amorphous mixed oxide of indium, gallium and zinc in the atomic proportions 3:1:2, O atom (neighbours Zn at 2.06 Å (which has 4 O), In at 2.09 Å (6 O), In at 2.22 Å (5 O), In at 2.29 Å (7 O); 3.32 Å from the defect) at an O vacancy (charge +1; the missing O was bonded to 1 In and 2 Zn; nearest metals In at 2.0 Å, Zn at 2.1 Å, Zn at 2.2 Å, In at 3.3 Å and Ga at 3.5 Å); HSE06 on r²SCAN geometries (remark: a learned potential made the glass; this form is never the stable one in HSE06); s-orbital spin population in the atom's PAW sphere: 0.004 electrons; spin-up minus spin-down p occupancy of the atom's PAW sphere: 0.039 electrons
a-GaZnO (Ga:Zn = 2:1), Ga atom (neighbours O at 1.80, 1.82, 1.88 and 1.89 Å; nearest metal Ga at 2.98 Å; 4.26 Å from the defect) at an O vacancy (charge +1; the missing O was bonded to 3 Ga; nearest metals Ga at 1.6 Å, Ga at 1.9 Å, Ga at 2.2 Å, Zn at 3.4 Å and Ga at 3.5 Å); HSE06 on r²SCAN geometries (remark: a learned potential made the glass; this form is never the stable one in HSE06); s-orbital spin population in the atom's PAW sphere: 0.001 electrons; spin-up minus spin-down p occupancy of the atom's PAW sphere: 0.001 electrons; net spin of d character in the atom's projector augmented-wave sphere: 0.001 electrons
a-InGaZnO4 obtained at a quenching rate of 270 K ps⁻¹, H atom (neighbours Zn at 1.79 Å (which has 4 O), In at 2.06 Å (4 O); nearest O at 2.43 and 2.52 Å) with the most spin in its sphere at interstitial H (charge 0; as H on metal; nearest metals Zn at 1.8 Å, In at 2.1 Å, In at 2.7 Å, Ga at 3.2 Å and In at 3.5 Å); HSE06 on r²SCAN geometries (remark: a learned potential made the glass; the structure isn't a minimum in HSE06; this form is never the stable one in HSE06); s-orbital spin population in the atom's PAW sphere: 0.207 electrons
amorphous mixed oxide of indium, gallium and zinc in the atomic proportions 1:3:2, O atom (neighbours Ga at 1.86 Å (which has 3 O), Ga at 1.92 Å (4 O), In at 2.19 Å (5 O); H at 2.24 Å; 1.88 Å from the defect) at an O vacancy holding one H (charge 0; as H on metal; the missing O was bonded to 3 Ga; nearest metals Ga at 1.9 Å, Ga at 1.9 Å, Ga at 2.5 Å, Ga at 3.3 Å and Ga at 3.3 Å); LAK on r²SCAN geometries (remark: a learned potential made the glass; this form is never the stable one in HSE06); s-orbital spin population in the atom's PAW sphere: 0.008 electrons; spin-up minus spin-down p occupancy of the atom's PAW sphere: 0.061 electrons
amorphous In-Ga oxide (In:Ga = 2:1), In atom (neighbours O at 2.06, 2.10, 2.13, 2.19 and 2.33 Å; nearest metal Ga at 3.03 Å; 4.63 Å from the defect) at an O vacancy (charge +1; the missing O was bonded to 1 In and 2 Ga; nearest metals Ga at 2.0 Å, In at 2.1 Å, Ga at 2.6 Å, Ga at 2.9 Å and In at 3.6 Å); r²SCAN (remark: a learned potential made the glass; the structure isn't a minimum in HSE06; it may ionize in a larger cell; this form is never the stable one in HSE06); s-orbital spin population in the atom's PAW sphere: 0.006 electrons; spin-up minus spin-down p occupancy of the atom's PAW sphere: 0.001 electrons; net spin of d character in the atom's projector augmented-wave sphere: 0.000 electrons
amorphous mixed oxide of indium, gallium and zinc in the atomic proportions 1:2:1, O atom (neighbours Ga at 1.91 Å (which has 3 O), Zn at 1.94 Å (4 O), Zn at 1.99 Å (4 O), In at 2.31 Å (6 O); 2.91 Å from the defect) at an O vacancy (charge +1; the missing O was bonded to 2 In and 1 Ga; nearest metals Ga at 1.9 Å, In at 2.2 Å, In at 2.3 Å, Zn at 2.9 Å and In at 3.7 Å); HSE06 on r²SCAN geometries (remark: a learned potential made the glass; this form is never the stable one in HSE06); s-orbital spin population in the atom's PAW sphere: 0.006 electrons; spin-up minus spin-down p occupancy of the atom's PAW sphere: 0.049 electrons
a-InGaO (In:Ga = 1:5), In atom (neighbours O at 2.08, 2.09, 2.14, 2.19 and 2.43 Å; nearest metal Ga at 3.33 Å; 3.09 Å from the defect) at interstitial H (charge 0; as H on metal; nearest metals Ga at 2.1 Å, Ga at 2.2 Å, Ga at 2.9 Å, Ga at 2.9 Å and In at 3.1 Å); HSE06 on r²SCAN geometries (remark: a learned potential made the glass; the structure isn't a minimum in HSE06; this form is never the stable one in HSE06); s-orbital spin population in the atom's PAW sphere: -0.002 electrons; spin-up minus spin-down p occupancy of the atom's PAW sphere: -0.002 electrons; net spin of d character in the atom's projector augmented-wave sphere: 0.000 electrons
a-Ga2O3, Ga atom (neighbours O at 1.81, 1.86, 1.86 and 1.86 Å; nearest metal Ga at 2.78 Å; 4.67 Å from the defect) at an O vacancy (charge +1; the missing O was bonded to 3 Ga; nearest metals Ga at 1.7 Å, Ga at 2.5 Å, Ga at 2.6 Å, Ga at 3.6 Å and Ga at 3.6 Å); LAK on r²SCAN geometries (remark: a learned potential made the glass; this form is never the stable one in HSE06); s-orbital spin population in the atom's PAW sphere: 0.002 electrons; spin-up minus spin-down p occupancy of the atom's PAW sphere: 0.002 electrons; net spin of d character in the atom's projector augmented-wave sphere: 0.001 electrons